Computed values

1. trigonal AlN$_2$Y [P3m1]: PBEsol density 5.290 g cm⁻³, nearest-neighbor distance averaged over all atoms 2.213 Å, unit cell dimension a 3.185 Å, c-axis lattice parameter 15.42 Å, ⟨d$_{NN}$⟩ (Al site, 6-fold coordination) 2.154 Å
2. cubic CuRh$_2$Se$_4$ [Fd$\bar{3}$m], (001) biaxial strain, ε = +0.8%: r2SCAN density 7.046 g cm⁻³, nearest-neighbor distance averaged over all atoms 2.427 Å, minimum first-shell distance around Rh 2.487 Å, largest Rh–ligand distance in the first coordination shell 2.494 Å, (001) out-of-plane strain -0.838 %
3. SnReS4 [P-6m2]: PBE+D3(BJ) density 6.110 g cm⁻³, nearest-neighbor distance averaged over all atoms 2.494 Å, unit cell dimension a 3.414 Å, c-axis lattice parameter 11.66 Å, ⟨d$_{NN}$⟩ (Re site, 6-fold coordination) 2.423 Å
4. NiCuAl6 [P-6m2]: PBE density 3.854 g cm⁻³, nearest-neighbor distance averaged over all atoms 2.489 Å, unit cell dimension a 4.281 Å, c-axis lattice parameter 7.714 Å, ⟨d$_{NN}$⟩ (Cu site, 11-fold coordination) 2.676 Å
5. Rh6PtNi [P-6m2]: PBEsol density 13.44 g cm⁻³, nearest-neighbor distance averaged over all atoms 2.658 Å, unit cell dimension a 5.350 Å, c-axis lattice parameter 4.343 Å, ⟨d$_{NN}$⟩ (Rh site, 12-fold coordination) 2.670 Å
6. hexagonal ordered InAl$_{0.5}$Ga$_{0.5}$Se$_3$ [P$\bar{6}$m2]: PBEsol density 5.460 g cm⁻³, nearest-neighbor distance averaged over all atoms 2.567 Å, unit cell dimension a 4.173 Å, c-axis lattice parameter 16.14 Å, d$_{avg}$ (Se site to first-shell neighbours) 2.604 Å
7. NaCl-type LaTe, (110) biaxial strain, ε = +0.75%: r2SCAN density 6.421 g cm⁻³, nearest-neighbor distance averaged over all atoms 3.247 Å, minimum first-shell distance around Te 3.247 Å, largest Te–ligand distance in the first coordination shell 3.270 Å, (110) out-of-plane strain -0.692 %; vs measured: unstrained LaTe (cubic, Fm-3m): density = 6.68 g/cm³ (theoretical density)
8. trigonal Al$_2$N$_3$Sc [P3m1]: PBEsol density 3.333 g cm⁻³, nearest-neighbor distance averaged over all atoms 1.925 Å, unit cell dimension a 3.193 Å, c-axis lattice parameter 7.953 Å, ⟨d$_{NN}$⟩ (Sc site, 4-fold coordination) 2.047 Å
9. tetragonal O$_6$SbSr$_2$V [P4/mmm]: PBE density 5.716 g cm⁻³, nearest-neighbor distance averaged over all atoms 2.147 Å, unit cell dimension a 5.707 Å, c-axis lattice parameter 3.960 Å, ⟨d$_{NN}$⟩ (Sb site, 6-fold coordination) 1.976 Å
10. orthorhombic O$_3$V$_2$ [Pnma]: PBE density 5.270 g cm⁻³, nearest-neighbor distance averaged over all atoms 2.010 Å, unit cell dimension a 7.241 Å, b-axis lattice constant 2.731 Å, c-axis lattice parameter 9.552 Å, ⟨d$_{NN}$⟩ (V site, 7-fold coordination) 2.106 Å; vs measured: O3V2 (R-3c): density = 4.87 g/cm³ (293 K)
11. trigonal CoMoP$_2$ [P$\bar{3}$m1]: PBE density 6.802 g cm⁻³, nearest-neighbor distance averaged over all atoms 2.312 Å, unit cell dimension a 3.303 Å, c-axis lattice parameter 5.603 Å, ⟨d$_{NN}$⟩ (Co site, 6-fold coordination) 2.252 Å
12. Hf5B4N [R-3m]: r2SCAN density 11.74 g cm⁻³, nearest-neighbor distance averaged over all atoms 2.366 Å, unit cell dimension a 3.340 Å, c-axis lattice parameter 41.74 Å, ⟨d$_{NN}$⟩ (B site, 6-fold coordination) 2.391 Å